Computed values

r2SCAN shifted to the HSE06 gap+SOC predicts that trigonal CsBiGeI6 (P312) has a calculated blueshift of the absorption onset from the bandgap of 0.04 eV, an energy at which direct absorption first reaches 10 per micrometre of 2.57 eV, an α_dir(589 nm) of 0.00 per μm and a limiting efficiency of a 0.5-micrometre-thick solar cell based on the direct absorption spectrum of 17.7 %.
r2SCAN+rVV10 shifted to the HSE06 gap gives monoclinic Cs2PbSn2S4 (C2/m) a calculated blueshift of the absorption onset from the bandgap of 0.14 eV, an energy at which direct absorption first reaches 10 per micrometre of 2.24 eV, an α_dir(589 nm) of 6.5 per μm and a limiting efficiency of a 0.5-micrometre-thick solar cell based on the direct absorption spectrum of 28.8 %.
r2SCAN shifted to the HSE06 gap predicts that Ca2Ag3AsO6 (C2/m) has a calculated blueshift of the absorption onset from the bandgap of 0.77 eV, an energy at which direct absorption first reaches 10 per micrometre of 4.01 eV, an α_dir(589 nm) of 0.00 per μm and a limiting efficiency of a 0.5-micrometre-thick solar cell based on the direct absorption spectrum of 4.2 %.
r2SCAN+rVV10 shifted to the HSE06 gap gives monoclinic K3CeBr7 (Cm) a calculated blueshift of the absorption onset from the bandgap of 0.08 eV, an energy at which direct absorption first reaches 10 per micrometre of 1.91 eV, an α_dir(589 nm) of 5.0 per μm and a limiting efficiency of a 0.5-micrometre-thick solar cell based on the direct absorption spectrum of 28.9 %.
r2SCAN+rVV10 shifted to the HSE06 gap predicts that K2Mg3SiAs4 (C222) has a calculated blueshift of the absorption onset from the bandgap of 0.57 eV, an energy at which direct absorption first reaches 10 per micrometre of 2.34 eV, an α_dir(589 nm) of 0.34 per μm and a limiting efficiency of a 0.5-micrometre-thick solar cell based on the direct absorption spectrum of 13.8 %.
r2SCAN+rVV10 shifted to the HSE06 gap gives trigonal BaSrAg2P2 (P-3m1) a calculated blueshift of the absorption onset from the bandgap of 0.39 eV, an energy at which direct absorption first reaches 10 per micrometre of 2.11 eV, an α_dir(589 nm) of 9.6 per μm and a limiting efficiency of a 0.5-micrometre-thick solar cell based on the direct absorption spectrum of 17.0 %.
r2SCAN shifted to the HSE06 gap predicts that MnV4S8 (C2/m) has a calculated blueshift of the absorption onset from the bandgap of 0.01 eV, an energy at which direct absorption first reaches 10 per micrometre of 1.12 eV, an α_dir(589 nm) of 35 per μm and a limiting efficiency of a 0.5-micrometre-thick solar cell based on the direct absorption spectrum of 32.8 %.
r2SCAN+rVV10 shifted to the HSE06 gap gives Nb3SI4Br3 (P3m1) a calculated blueshift of the absorption onset from the bandgap of 0.00 eV, an energy at which direct absorption first reaches 10 per micrometre of 1.71 eV, an α_dir(589 nm) of 11 per μm and a limiting efficiency of a 0.5-micrometre-thick solar cell based on the direct absorption spectrum of 31.8 %.